DFT results

Task: estimate the LAK on r2SCAN geometries result for an O atom (bonded to 1 In, 2 Ga and 1 Zn; 3.24 Å from the defect) at interstitial H (charge -1; as a hydroxyl; nearest metals Ga at 2.3 Å, Ga at 2.4 Å, Ga at 2.7 Å, Zn at 2.7 Å and Zn at 2.7 Å) in amorphous InGaZnO4 (a-InGaZnO4) (remark: such values missed their lab check; a learned potential made the glass; the structure isn't a minimum in HSE06; it may ionize in a larger cell; metals trap two of the electrons, and in HSE06 such forms are almost never as stable as charge +1; includes a lasting rearrangement of the glass).
Answer: ¹⁷O C_Q 1.87 MHz